With HSE, we obtain for interstitial H in amorphous In2O3 (in cells of 150 atoms) (per-site values, averaged) (remark: a learned potential made the glass; not checked against measurements; in r2SCAN it would probably ionise first at most sites; a larger cell would probably lower r2SCAN's barrier at most sites) a lowest single-jump barrier, M–H → M′–H, charge -1 of 0.83 eV.
With HSE, we obtain for amorphous indium gallium zinc oxide (In:Ga:Zn = 1:3:2 in atomic ratio) with interstitial oxygen (per-site values, averaged) (remark: a learned potential made the glass; not checked against measurements; it may sooner change its charge at most sites; a lower hop is often missed) a lowest single-hop barrier (charge 0, the O-O bond passes to another pair of O) of 1.45 eV.